Relaxed structures from a DFT study of Sb at the Σ7 (21-30)[0001] symmetric tilt grain boundary in hcp Ru

They can include metastable forms and reference structures, such as a clean host or a free molecule. Learned potentials proposed many of the starting structures, and made any amorphous part.

A periodic cell (Ru95Sb), relaxed in r2SCAN:
96
Lattice="10.8164 0 0 -5.4082 9.3673 0 0 0 12.787" pbc="T T T"
Sb -0.001 1.56 1.064
Ru 2.763 1.572 1.065
Ru 5.406 1.554 1.064
Ru 8.05 1.572 1.064
Ru -1.394 3.946 1.064
Ru 1.391 3.948 1.064
Ru 4.051 3.9 1.064
Ru 6.762 3.9 1.064
Ru -2.699 6.248 1.064
Ru -0.001 6.235 1.064
Ru 2.695 6.248 1.065
Ru 5.407 6.249 1.064
Ru -4.039 8.529 1.065
Ru 4.035 8.529 1.064
Ru -1.36 8.59 1.064
Ru 1.357 8.59 1.064
Ru 4.057 0.782 3.205
Ru 6.755 0.782 3.205
Ru 2.703 3.124 3.202
Ru 5.406 3.123 3.198
Ru 8.107 3.124 3.202
Ru -1.357 5.466 3.205
Ru 1.353 5.465 3.205
Ru 4.054 5.465 3.199
Ru 6.758 5.465 3.198
Ru -2.706 7.803 3.205
Ru -0.003 7.806 3.194
Ru 2.702 7.803 3.205
Ru 5.406 7.803 3.202
Ru 1.38 0.764 3.257
Ru 9.432 0.764 3.256
Ru -0.002 3.156 3.255
Ru -0.002 1.561 5.327
Ru 2.713 1.565 5.341
Ru 5.406 1.562 5.331
Ru 8.099 1.565 5.34
Ru -1.364 3.909 5.339
Ru 1.359 3.909 5.34
Ru 4.052 3.901 5.326
Ru 6.76 3.901 5.325
Ru -2.707 6.244 5.331
Ru -0.002 6.246 5.325
Ru 2.702 6.244 5.33
Ru 5.406 6.246 5.326
Ru -4.057 8.574 5.34
Ru -1.353 8.585 5.325
Ru 1.347 8.585 5.326
Ru 4.053 8.574 5.34
Ru 1.349 0.78 7.458
Ru 4.059 0.779 7.458
Ru 6.753 0.779 7.458
Ru 9.461 0.78 7.457
Ru -0.002 3.123 7.458
Ru 2.702 3.123 7.458
Ru 5.406 3.125 7.458
Ru 8.108 3.123 7.457
Ru -1.356 5.468 7.457
Ru 1.351 5.468 7.458
Ru 4.056 5.463 7.458
Ru 6.757 5.463 7.457
Ru -2.703 7.803 7.458
Ru -0.003 7.806 7.458
Ru 2.698 7.803 7.457
Ru 5.405 7.804 7.458
Ru -0.002 1.561 9.588
Ru 2.713 1.565 9.574
Ru 5.406 1.562 9.584
Ru 8.1 1.565 9.576
Ru -1.364 3.909 9.576
Ru 1.359 3.909 9.576
Ru 4.053 3.9 9.589
Ru 6.761 3.901 9.59
Ru -2.707 6.244 9.585
Ru -0.002 6.246 9.59
Ru 2.703 6.244 9.584
Ru 5.407 6.246 9.589
Ru -4.057 8.574 9.575
Ru -1.352 8.585 9.59
Ru 1.349 8.585 9.59
Ru 4.053 8.574 9.576
Ru 1.38 0.764 11.659
Ru 4.057 0.782 11.71
Ru 6.755 0.782 11.71
Ru 9.432 0.763 11.659
Ru 2.704 3.123 11.713
Ru 5.406 3.122 11.717
Ru 8.108 3.124 11.714
Ru -0.003 3.156 11.66
Ru -1.357 5.466 11.71
Ru 1.353 5.465 11.71
Ru 4.055 5.465 11.716
Ru 6.758 5.465 11.717
Ru -2.706 7.803 11.71
Ru -0.002 7.806 11.721
Ru 2.703 7.803 11.71
Ru 5.406 7.803 11.713

A periodic cell (Ru96Sb), relaxed in r2SCAN:
97
Lattice="10.8164 0 0 -5.4082 9.3673 0 0 0 12.787" pbc="T T T"
Ru 5.467 1.472 1.124
Ru 8.187 1.479 1.139
Ru -1.271 3.811 1.129
Ru 1.399 3.832 1.143
Ru 6.843 3.822 1.117
Ru -2.625 6.138 1.125
Ru 0.059 6.158 1.118
Ru 2.776 6.167 1.126
Ru 5.469 6.154 1.143
Ru -1.287 8.509 1.116
Ru 1.423 8.487 1.126
Ru 4.127 8.497 1.133
Ru -0.003 1.524 1.236
Ru 2.824 1.511 1.203
Ru 4.144 3.837 1.175
Ru -3.983 8.361 1.288
Ru 6.84 0.684 3.232
Ru 5.483 3.045 3.231
Ru -1.286 5.36 3.247
Ru 1.422 5.38 3.243
Ru 0.086 7.701 3.216
Ru 2.775 7.719 3.244
Ru 1.419 0.692 3.257
Ru 4.136 0.677 3.264
Ru 9.517 0.677 3.282
Ru 0.061 3.05 3.28
Ru 8.18 3.038 3.252
Ru 2.773 3.058 3.269
Ru 4.124 5.384 3.257
Ru 6.828 5.363 3.251
Ru -2.63 7.669 3.253
Ru 5.445 7.695 3.295
Ru -1.296 8.347 5.239
Ru 2.754 1.493 5.347
Ru 5.552 1.518 5.29
Ru 1.406 3.822 5.344
Ru 0.08 1.476 5.379
Ru 8.174 1.476 5.366
Ru -1.294 3.815 5.386
Ru 4.138 3.828 5.37
Ru 6.819 3.81 5.376
Ru -2.648 6.132 5.371
Ru 0.075 6.142 5.35
Ru 2.77 6.165 5.373
Ru 5.482 6.151 5.385
Ru -3.985 8.493 5.379
Ru 1.421 8.489 5.355
Ru 4.119 8.483 5.381
Ru 4.292 0.469 7.084
Ru 9.501 0.675 7.433
Ru 2.733 3.183 7.42
Ru 1.416 0.689 7.481
Ru 6.827 0.706 7.491
Ru 5.475 3.045 7.519
Ru 8.156 3.037 7.507
Ru 0.07 3.064 7.49
Ru -1.285 5.391 7.501
Ru 1.407 5.394 7.479
Ru 4.125 5.407 7.491
Ru 6.827 5.367 7.519
Ru -2.638 7.709 7.497
Ru 0.083 7.683 7.492
Ru 2.769 7.723 7.503
Ru 5.487 7.731 7.501
Ru 3.669 1.492 8.919
Ru -0.177 1.462 9.498
Ru 8.179 1.457 9.624
Ru -1.3 3.844 9.616
Ru 1.408 3.999 9.618
Ru -2.632 6.188 9.627
Ru 0.066 6.195 9.64
Ru 2.773 6.168 9.645
Ru 5.47 6.174 9.621
Ru -3.979 8.47 9.598
Ru 1.414 8.528 9.644
Ru 4.118 8.527 9.627
Ru 4.129 3.916 9.655
Ru 6.845 3.853 9.661
Ru -1.283 8.44 9.661
Ru 5.745 1.552 9.826
Ru 1.964 1.694 10.2
Ru 4.144 0.711 11.755
Ru 9.469 0.693 11.785
Ru 8.21 3.042 11.782
Ru 0.057 3.092 11.756
Ru 5.466 3.084 11.824
Ru -1.283 5.364 11.764
Ru 1.407 5.418 11.801
Ru 4.14 5.383 11.794
Ru 6.831 5.406 11.78
Ru 5.417 7.643 11.771
Ru -2.582 7.661 11.774
Ru 0.062 7.743 11.779
Ru 2.778 7.735 11.78
Ru 6.858 0.675 11.852
Ru 2.812 3.211 11.898
Sb 1.31 0.472 12.118

A periodic cell (Ru107Sb), relaxed in r2SCAN with the first 16 atoms held:
108
Lattice="4.2623 7.1544 0 -4.2623 7.1544 0 0 0 24.4834" pbc="T T T"
Ru 1.066 2.713 0.559
Ru -1.065 4.311 0.594
Ru 1.066 9.867 0.559
Ru -1.065 11.465 0.594
Ru -3.196 7.284 0.99
Ru 1.066 7.285 0.99
Ru -1.065 8.839 1.774
Ru 3.197 8.84 1.774
Ru 1.066 2.329 22.514
Ru 1.066 9.484 22.514
Ru -1.065 6.449 23.426
Ru 3.197 6.448 23.426
Ru 1.066 4.989 23.677
Ru 1.066 12.144 23.677
Ru -1.065 8.812 23.876
Ru 3.197 8.812 23.876
Ru 1.066 4.816 2.061
Ru 1.066 11.971 2.061
Ru -1.065 6.302 2.33
Ru 3.197 6.302 2.332
Ru 1.066 2.238 3.121
Ru 1.066 9.392 3.121
Ru -1.065 3.788 3.293
Ru -1.066 10.942 3.292
Ru -3.196 6.85 3.819
Ru 1.066 6.85 3.82
Ru -1.065 8.366 4.277
Ru 3.198 8.365 4.277
Ru 1.067 4.299 4.762
Ru 1.066 11.454 4.762
Ru -1.065 5.839 5.018
Ru 3.198 5.84 5.02
Ru -3.196 8.887 5.722
Ru 1.067 8.886 5.722
Ru -1.065 3.267 5.965
Ru -1.065 10.419 5.97
Ru -3.195 6.352 6.5
Ru 1.065 6.352 6.5
Ru -1.065 7.88 6.904
Ru 3.197 7.878 6.9
Ru 1.065 3.795 7.425
Ru 1.067 10.95 7.425
Ru -1.064 5.331 7.653
Ru -1.065 12.483 7.657
Ru -3.194 8.406 8.376
Ru 1.064 8.407 8.376
Ru -1.065 2.772 8.656
Ru -1.065 9.94 8.657
Ru -3.194 5.845 9.084
Ru 1.066 5.845 9.084
Ru -1.065 7.357 9.513
Ru 3.198 7.357 9.493
Ru 1.079 3.282 10.129
Ru 1.055 10.436 10.129
Ru -1.065 4.815 10.252
Ru -1.065 11.984 10.264
Ru -3.15 7.872 11.109
Ru 1.022 7.873 11.108
Ru -1.064 2.25 11.344
Ru -1.065 9.394 11.406
Ru -3.148 5.514 11.614
Ru 1.015 5.516 11.614
Ru 1.073 2.868 12.829
Ru -1.065 4.455 12.798
Ru 1.059 10.022 12.829
Ru -1.065 11.665 12.814
Sb 3.197 7.193 12.951
Ru -1.065 7.025 13.258
Ru -3.147 5.483 14.036
Ru 1.019 5.483 14.036
Ru -1.066 2.369 14.342
Ru -1.065 9.527 14.315
Ru -3.162 7.992 14.623
Ru 1.031 7.992 14.624
Ru -1.065 4.899 15.392
Ru -1.065 12.06 15.415
Ru 1.072 3.37 15.56
Ru 1.059 10.526 15.561
Ru -1.065 7.464 16.101
Ru 3.197 7.441 16.185
Ru -3.183 5.948 16.55
Ru 1.053 5.947 16.551
Ru -1.066 2.85 17.025
Ru -1.065 10.028 17.025
Ru -3.19 8.48 17.298
Ru 1.06 8.48 17.298
Ru -1.066 5.433 18.002
Ru 3.197 5.43 18.003
Ru 1.063 3.894 18.246
Ru 1.069 11.048 18.246
Ru -1.066 7.966 18.776
Ru 3.197 7.969 18.765
Ru -3.193 6.442 19.184
Ru 1.062 6.442 19.183
Ru -1.065 3.367 19.705
Ru -1.066 10.518 19.701
Ru 1.065 1.834 19.924
Ru 1.067 8.989 19.924
Ru -1.065 5.913 20.656
Ru 3.197 5.913 20.658
Ru 1.067 4.386 20.927
Ru 1.065 11.54 20.927
Ru -1.065 8.475 21.355
Ru 3.197 8.47 21.356
Ru -3.196 6.958 21.807
Ru 1.065 6.958 21.808
Ru -1.065 3.902 22.404
Ru -1.065 11.056 22.406

A periodic cell (Ru107Sb), relaxed in r2SCAN with the first 16 atoms held:
108
Lattice="4.2623 7.1544 0 -4.2623 7.1544 0 0 0 24.4834" pbc="T T T"
Ru 1.066 2.713 0.559
Ru -1.065 4.311 0.594
Ru 1.066 9.867 0.559
Ru -1.065 11.465 0.594
Ru -3.196 7.284 0.99
Ru 1.066 7.285 0.99
Ru -1.065 8.839 1.774
Ru 3.197 8.84 1.774
Ru 1.066 2.329 22.514
Ru 1.066 9.484 22.514
Ru -1.065 6.449 23.426
Ru 3.197 6.448 23.426
Ru 1.066 4.989 23.677
Ru 1.066 12.144 23.677
Ru -1.065 8.812 23.876
Ru 3.197 8.812 23.876
Ru 1.066 4.81 2.067
Ru 1.066 11.965 2.066
Ru -1.064 6.297 2.333
Ru 3.195 6.297 2.334
Ru 1.066 2.224 3.126
Ru 1.066 9.378 3.124
Ru -1.065 3.774 3.295
Ru -1.065 10.928 3.294
Ru -3.196 6.834 3.82
Ru 1.066 6.835 3.829
Ru -1.065 8.349 4.28
Ru 3.198 8.349 4.28
Ru 1.067 4.28 4.76
Ru 1.066 11.432 4.76
Ru -1.064 5.819 5.022
Ru 3.197 5.819 5.023
Ru -3.196 8.858 5.736
Ru 1.066 8.86 5.729
Ru -1.067 3.243 5.973
Ru -1.062 10.397 5.974
Ru -3.196 6.328 6.503
Ru 1.066 6.326 6.512
Ru -1.061 7.841 6.907
Ru 3.194 7.84 6.907
Ru 1.066 3.765 7.429
Ru 1.066 10.926 7.441
Ru -1.068 5.295 7.656
Ru -1.062 12.45 7.656
Ru -3.196 8.367 8.348
Ru 1.066 8.366 8.377
Ru -1.07 2.736 8.656
Ru -1.06 9.891 8.656
Ru -3.195 5.803 9.081
Ru 1.067 5.782 9.096
Ru -1.024 7.329 9.557
Ru 3.156 7.329 9.557
Ru 1.067 3.293 10.094
Ru 1.066 10.396 10.116
Ru -1.056 4.775 10.248
Ru -1.074 11.929 10.248
Ru 1.067 7.91 11.232
Sb -3.196 7.942 11.318
Ru -1.119 2.267 11.426
Ru -1.011 9.421 11.428
Ru -3.198 5.423 11.607
Ru 1.066 5.523 11.621
Ru -1.064 4.493 12.825
Ru -1.066 11.647 12.825
Ru 1.066 2.987 12.909
Ru 1.066 10.067 12.853
Ru -1.015 7.042 13.27
Ru 3.147 7.043 13.269
Ru -3.196 5.53 14.019
Ru 1.066 5.485 14.025
Ru -1.067 2.391 14.335
Ru -1.062 9.546 14.335
Ru -3.196 8.049 14.628
Ru 1.066 8.054 14.609
Ru -1.071 4.954 15.389
Ru -1.058 12.108 15.389
Ru 1.066 3.412 15.578
Ru 1.066 10.573 15.559
Ru -1.061 7.498 16.095
Ru 3.194 7.498 16.095
Ru -3.195 5.98 16.545
Ru 1.067 5.981 16.535
Ru -1.068 2.892 17.032
Ru -1.061 10.046 17.032
Ru -3.196 8.504 17.288
Ru 1.066 8.504 17.287
Ru -1.063 5.456 17.996
Ru 3.196 5.457 17.996
Ru 1.067 3.922 18.247
Ru 1.066 11.076 18.245
Ru -1.065 7.987 18.767
Ru 3.197 7.987 18.767
Ru -3.196 6.461 19.178
Ru 1.066 6.464 19.179
Ru -1.066 3.386 19.698
Ru -1.065 10.541 19.698
Ru 1.066 1.855 19.918
Ru 1.066 9.01 19.918
Ru -1.065 5.926 20.652
Ru 3.197 5.926 20.652
Ru 1.066 4.398 20.927
Ru 1.066 11.553 20.927
Ru -1.065 8.486 21.351
Ru 3.197 8.485 21.351
Ru -3.196 6.968 21.804
Ru 1.066 6.967 21.803
Ru -1.065 3.905 22.406
Ru -1.065 11.06 22.406

A periodic cell (Ru107Sb), relaxed in r2SCAN with the first 16 atoms held:
108
Lattice="4.2623 7.1544 0 -4.2623 7.1544 0 0 0 24.4834" pbc="T T T"
Ru 1.066 2.713 0.559
Ru -1.065 4.311 0.594
Ru 1.066 9.867 0.559
Ru -1.065 11.465 0.594
Ru -3.196 7.284 0.99
Ru 1.066 7.285 0.99
Ru -1.065 8.839 1.774
Ru 3.197 8.84 1.774
Ru 1.066 2.329 22.514
Ru 1.066 9.484 22.514
Ru -1.065 6.449 23.426
Ru 3.197 6.448 23.426
Ru 1.066 4.989 23.677
Ru 1.066 12.144 23.677
Ru -1.065 8.812 23.876
Ru 3.197 8.812 23.876
Ru 1.066 4.826 2.061
Ru 1.066 11.981 2.061
Ru -1.066 6.312 2.33
Ru 3.197 6.312 2.33
Ru 1.066 2.264 3.121
Ru 1.066 9.417 3.122
Ru -1.065 3.807 3.29
Ru -1.065 10.962 3.29
Ru -3.196 6.878 3.82
Ru 1.066 6.877 3.82
Ru -1.065 8.399 4.284
Ru 3.198 8.399 4.284
Ru 1.066 4.335 4.761
Ru 1.066 11.49 4.761
Ru -1.065 5.874 5.025
Ru 3.197 5.874 5.025
Ru -3.196 8.939 5.724
Ru 1.066 8.94 5.723
Ru -1.066 3.316 5.972
Ru -1.064 10.471 5.972
Ru -3.197 6.398 6.507
Ru 1.066 6.4 6.507
Ru -1.064 7.926 6.891
Ru 3.197 7.925 6.891
Ru 1.066 3.857 7.424
Ru 1.066 11.01 7.425
Ru -1.064 5.389 7.677
Ru 3.196 5.389 7.677
Ru -3.196 8.451 8.374
Ru 1.066 8.451 8.375
Ru -1.068 2.837 8.637
Ru -1.062 9.991 8.637
Ru -3.197 5.932 9.117
Ru 1.066 5.933 9.127
Ru -1.062 7.451 9.574
Ru 3.193 7.452 9.574
Ru 1.066 3.361 10.094
Ru 1.066 10.523 10.111
Ru -1.071 4.906 10.276
Ru -1.06 12.06 10.276
Ru -3.196 8.016 11.041
Ru 1.066 8.021 11.06
Ru -1.067 2.355 11.339
Ru -1.063 9.509 11.339
Ru 1.066 5.449 11.634
Ru -3.197 5.486 11.637
Ru -1.019 7.012 12.396
Ru 3.153 7.012 12.395
Ru 1.066 2.967 12.766
Ru -1.065 4.473 12.842
Ru 1.066 10.049 12.819
Ru -1.064 11.627 12.842
Ru -3.195 5.444 14.039
Ru 1.066 5.546 14.028
Ru -1.122 2.287 14.263
Ru -1.008 9.44 14.265
Sb -3.197 7.957 14.375
Ru 1.066 7.92 14.48
Ru -1.056 4.841 15.416
Ru -1.074 11.996 15.416
Ru 1.065 3.355 15.58
Ru 1.066 10.46 15.561
Ru -1.024 7.396 16.132
Ru 3.155 7.396 16.133
Ru -3.197 5.869 16.575
Ru 1.066 5.854 16.562
Ru -1.071 2.812 17.019
Ru -1.059 9.966 17.019
Ru -3.196 8.441 17.323
Ru 1.066 8.438 17.295
Ru -1.068 5.383 18.018
Ru 3.2 5.382 18.018
Ru 1.066 3.849 18.245
Ru 1.066 11.012 18.233
Ru -1.061 7.922 18.76
Ru 3.193 7.922 18.76
Ru -3.197 6.412 19.183
Ru 1.066 6.41 19.178
Ru -1.068 3.333 19.7
Ru -1.063 10.487 19.7
Ru 1.065 1.792 19.912
Ru 1.066 8.95 19.918
Ru -1.065 5.89 20.656
Ru 3.196 5.89 20.656
Ru 1.066 4.367 20.931
Ru 1.066 11.52 20.931
Ru -1.065 8.454 21.357
Ru 3.198 8.454 21.358
Ru -3.196 6.941 21.808
Ru 1.066 6.943 21.804
Ru -1.064 3.89 22.406
Ru -1.065 11.044 22.406

A periodic cell (Ru107Sb), relaxed in r2SCAN with the first 16 atoms held:
108
Lattice="4.2623 7.1544 0 -4.2623 7.1544 0 0 0 24.4834" pbc="T T T"
Ru 1.066 2.713 0.559
Ru -1.065 4.311 0.594
Ru 1.066 9.867 0.559
Ru -1.065 11.465 0.594
Ru -3.196 7.284 0.99
Ru 1.066 7.285 0.99
Ru -1.065 8.839 1.774
Ru 3.197 8.84 1.774
Ru 1.066 2.329 22.514
Ru 1.066 9.484 22.514
Ru -1.065 6.449 23.426
Ru 3.197 6.448 23.426
Ru 1.066 4.989 23.677
Ru 1.066 12.144 23.677
Ru -1.065 8.812 23.876
Ru 3.197 8.812 23.876
Ru 1.066 4.816 2.063
Ru 1.066 11.97 2.062
Ru -1.065 6.302 2.332
Ru 3.197 6.302 2.332
Ru 1.066 2.239 3.122
Ru 1.066 9.393 3.122
Ru -1.066 3.788 3.293
Ru -1.066 10.942 3.293
Ru -3.195 6.85 3.819
Ru 1.065 6.851 3.819
Ru -1.065 8.366 4.275
Ru 3.197 8.366 4.275
Ru 1.066 4.299 4.762
Ru 1.066 11.454 4.761
Ru -1.065 5.839 5.019
Ru 3.197 5.842 5.017
Ru -3.196 8.889 5.722
Ru 1.066 8.889 5.722
Ru -1.065 3.265 5.97
Ru -1.065 10.418 5.981
Ru -3.197 6.355 6.499
Ru 1.066 6.355 6.499
Ru -1.065 7.879 6.902
Ru 3.197 7.879 6.898
Ru 1.063 3.795 7.422
Ru 1.067 10.949 7.422
Ru -1.065 12.483 7.645
Ru -1.065 5.331 7.665
Ru -3.201 8.41 8.375
Ru 1.07 8.41 8.375
Ru -1.065 9.954 8.625
Ru -1.066 2.779 8.651
Ru -3.201 5.849 9.086
Ru 1.072 5.849 9.086
Ru -1.065 7.326 9.485
Ru 3.197 7.344 9.505
Ru 1.024 3.277 10.131
Ru 1.108 10.432 10.131
Ru -1.065 4.82 10.26
Ru -1.065 12.02 10.261
Ru -3.296 7.793 11.114
Ru 1.164 7.794 11.115
Ru -1.066 2.194 11.402
Sb -1.065 9.176 11.474
Ru -3.172 5.478 11.634
Ru 1.04 5.479 11.634
Ru -1.066 4.433 12.821
Ru -1.066 11.602 12.771
Ru 1.009 2.83 12.873
Ru 1.122 9.984 12.874
Ru -1.067 6.97 13.323
Ru 3.196 6.991 13.289
Ru -3.214 5.443 14.024
Ru 1.083 5.443 14.024
Ru -1.065 2.336 14.362
Ru -1.065 9.512 14.406
Ru -3.206 7.996 14.64
Ru 1.075 7.996 14.639
Ru -1.066 4.92 15.378
Ru -1.066 12.067 15.385
Ru 1.062 3.373 15.578
Ru 1.068 10.527 15.578
Ru -1.065 7.452 16.108
Ru 3.197 7.459 16.108
Ru -3.196 5.943 16.542
Ru 1.066 5.943 16.542
Ru -1.066 2.858 17.038
Ru -1.066 10.009 17.027
Ru -3.196 8.468 17.298
Ru 1.066 8.468 17.298
Ru -1.065 5.423 17.999
Ru 3.197 5.428 17.995
Ru 1.067 3.891 18.249
Ru 1.065 11.046 18.249
Ru -1.066 7.961 18.78
Ru 3.197 7.96 18.779
Ru -3.196 6.441 19.178
Ru 1.065 6.44 19.178
Ru -1.066 3.365 19.703
Ru -1.066 10.52 19.704
Ru 1.066 1.836 19.926
Ru 1.066 8.99 19.926
Ru -1.066 5.912 20.648
Ru 3.197 5.911 20.649
Ru 1.066 4.385 20.927
Ru 1.066 11.539 20.926
Ru -1.065 8.47 21.356
Ru 3.197 8.47 21.356
Ru -3.196 6.956 21.804
Ru 1.066 6.956 21.804
Ru -1.065 3.902 22.409
Ru -1.065 11.056 22.408

A periodic cell (Ru107Sb), relaxed in r2SCAN with the first 16 atoms held:
108
Lattice="4.2623 7.1544 0 -4.2623 7.1544 0 0 0 24.4834" pbc="T T T"
Ru 1.066 2.713 0.559
Ru -1.065 4.311 0.594
Ru 1.066 9.867 0.559
Ru -1.065 11.465 0.594
Ru -3.196 7.284 0.99
Ru 1.066 7.285 0.99
Ru -1.065 8.839 1.774
Ru 3.197 8.84 1.774
Ru 1.066 2.329 22.514
Ru 1.066 9.484 22.514
Ru -1.065 6.449 23.426
Ru 3.197 6.448 23.426
Ru 1.066 4.989 23.677
Ru 1.066 12.144 23.677
Ru -1.065 8.812 23.876
Ru 3.197 8.812 23.876
Ru 1.065 4.806 2.065
Ru 1.067 11.96 2.065
Ru -1.065 6.293 2.331
Ru 3.197 6.292 2.335
Ru 1.067 2.214 3.122
Ru 1.065 9.368 3.122
Ru -1.065 3.766 3.293
Ru -1.065 10.923 3.289
Ru -3.199 6.824 3.826
Ru 1.069 6.824 3.826
Ru -1.065 8.339 4.293
Ru 3.198 8.337 4.28
Ru 1.07 4.264 4.768
Ru 1.063 11.418 4.768
Ru -1.065 5.807 5.022
Ru 3.198 5.812 5.029
Ru -3.201 8.847 5.734
Ru 1.071 8.847 5.734
Ru -1.065 3.238 5.996
Ru -1.064 10.373 5.996
Ru -3.204 6.31 6.503
Ru 1.073 6.31 6.502
Ru -1.065 7.813 6.847
Ru 3.197 7.822 6.907
Ru 1.062 3.75 7.442
Ru 1.071 10.905 7.441
Ru -1.065 5.259 7.625
Ru -1.065 12.417 7.646
Ru -3.233 8.349 8.378
Ru 1.102 8.349 8.379
Ru -1.065 2.724 8.671
Ru -1.065 9.915 8.657
Ru -3.255 5.787 9.085
Ru 1.125 5.787 9.085
Ru 3.197 7.331 9.6
Sb -1.065 7.355 9.783
Ru 1.079 3.191 10.166
Ru -1.065 4.721 10.245
Ru 1.055 10.346 10.165
Ru -1.065 11.937 10.289
Ru -3.295 7.898 11.357
Ru 1.165 7.898 11.358
Ru -1.065 2.267 11.453
Ru -1.066 9.366 11.539
Ru -3.172 5.496 11.614
Ru 1.042 5.496 11.614
Ru -1.065 4.518 12.822
Ru -1.065 11.661 12.8
Ru 1.062 2.934 12.866
Ru 1.07 10.089 12.866
Ru -1.066 7.074 13.321
Ru 3.198 7.085 13.305
Ru -3.205 5.523 14.021
Ru 1.074 5.523 14.02
Ru -1.065 2.419 14.336
Ru -1.065 9.565 14.332
Ru -3.203 8.069 14.595
Ru 1.072 8.069 14.595
Ru -1.065 4.977 15.382
Ru -1.065 12.135 15.382
Ru 1.068 3.436 15.567
Ru 1.064 10.59 15.567
Ru -1.065 7.521 16.084
Ru 3.197 7.521 16.087
Ru -3.194 5.997 16.539
Ru 1.065 5.997 16.538
Ru -1.065 2.908 17.032
Ru -1.065 10.064 17.035
Ru -3.195 8.522 17.289
Ru 1.065 8.522 17.289
Ru -1.065 5.47 17.995
Ru 3.197 5.47 17.991
Ru 1.066 3.936 18.243
Ru 1.066 11.091 18.243
Ru -1.065 8 18.766
Ru 3.197 8.002 18.766
Ru -3.196 6.474 19.177
Ru 1.066 6.474 19.177
Ru -1.065 3.398 19.696
Ru -1.065 10.552 19.695
Ru 1.066 1.866 19.918
Ru 1.066 9.021 19.918
Ru -1.065 5.934 20.652
Ru 3.197 5.933 20.652
Ru 1.066 4.405 20.928
Ru 1.066 11.559 20.927
Ru 3.197 8.492 21.35
Ru -1.065 8.494 21.351
Ru -3.197 6.972 21.803
Ru 1.066 6.973 21.803
Ru -1.065 3.907 22.405
Ru -1.065 11.061 22.405

A periodic cell (Ru107Sb), relaxed in r2SCAN with the first 16 atoms held:
108
Lattice="4.2623 7.1544 0 -4.2623 7.1544 0 0 0 24.4834" pbc="T T T"
Ru 1.066 2.713 0.559
Ru -1.065 4.311 0.594
Ru 1.066 9.867 0.559
Ru -1.065 11.465 0.594
Ru -3.196 7.284 0.99
Ru 1.066 7.285 0.99
Ru -1.065 8.839 1.774
Ru 3.197 8.84 1.774
Ru 1.066 2.329 22.514
Ru 1.066 9.484 22.514
Ru -1.065 6.449 23.426
Ru 3.197 6.448 23.426
Ru 1.066 4.989 23.677
Ru 1.066 12.144 23.677
Ru -1.065 8.812 23.876
Ru 3.197 8.812 23.876
Ru 1.066 4.81 2.068
Ru 1.066 11.964 2.066
Ru -1.065 6.297 2.34
Ru 3.196 6.297 2.341
Ru 1.066 2.223 3.127
Ru 1.066 9.377 3.127
Ru -1.065 3.774 3.296
Ru -1.065 10.928 3.296
Ru -3.196 6.835 3.832
Ru 1.066 6.834 3.834
Ru -1.066 8.347 4.285
Ru 3.198 8.347 4.285
Ru 1.066 4.276 4.769
Ru 1.066 11.428 4.771
Ru -1.064 5.816 5.023
Ru 3.196 5.816 5.023
Ru -3.196 8.859 5.738
Ru 1.066 8.861 5.738
Ru -1.063 3.243 5.986
Ru -1.067 10.398 5.986
Ru -3.196 6.322 6.498
Ru 1.066 6.316 6.51
Ru -1.062 7.839 6.917
Ru 3.195 7.839 6.917
Ru 1.066 10.926 7.438
Ru 1.067 3.768 7.458
Ru -1.069 5.306 7.666
Ru -1.062 12.46 7.666
Ru -3.196 8.363 8.391
Ru 1.066 8.359 8.404
Ru -1.071 2.724 8.648
Ru -1.058 9.878 8.648
Ru -3.196 5.835 9.083
Ru 1.066 5.849 9.075
Ru -1.078 7.339 9.583
Ru 3.21 7.339 9.582
Ru 1.067 3.141 10.116
Ru 1.067 10.349 10.136
Ru -1.143 4.75 10.244
Ru -0.986 11.904 10.244
Ru -3.196 7.896 11.257
Ru 1.067 7.956 11.256
Ru -1.062 2.204 11.445
Ru -1.067 9.358 11.444
Sb 1.067 5.429 11.575
Ru -3.196 5.509 11.607
Ru -1.154 4.481 12.815
Ru -0.975 11.635 12.815
Ru 1.066 2.876 12.863
Ru 1.066 10.043 12.855
Ru -1.102 7.116 13.232
Ru 3.233 7.113 13.236
Ru -3.196 5.544 14.027
Ru 1.066 5.524 14.031
Ru -1.065 2.388 14.34
Ru -1.065 9.542 14.341
Ru -3.196 8.058 14.588
Ru 1.066 8.053 14.587
Ru -1.069 4.964 15.374
Ru -1.06 12.12 15.374
Ru 1.066 3.426 15.551
Ru 1.066 10.577 15.561
Ru -1.063 7.496 16.08
Ru 3.196 7.496 16.08
Ru -3.196 5.978 16.544
Ru 1.067 5.968 16.536
Ru -1.062 2.898 17.019
Ru -1.068 10.052 17.019
Ru -3.196 8.51 17.281
Ru 1.067 8.508 17.276
Ru -1.065 5.456 17.992
Ru 3.197 5.456 17.992
Ru 1.067 3.923 18.242
Ru 1.066 11.075 18.235
Ru -1.065 7.99 18.759
Ru 3.197 7.99 18.759
Ru -3.197 6.464 19.174
Ru 1.067 6.465 19.172
Ru -1.066 3.386 19.694
Ru -1.065 10.54 19.694
Ru 1.066 1.856 19.915
Ru 1.066 9.009 19.915
Ru -1.065 5.928 20.645
Ru 3.197 5.928 20.646
Ru 1.066 4.398 20.922
Ru 1.066 11.553 20.924
Ru -1.064 8.487 21.348
Ru 3.197 8.487 21.347
Ru -3.196 6.968 21.801
Ru 1.066 6.968 21.803
Ru -1.065 3.906 22.404
Ru -1.065 11.06 22.403
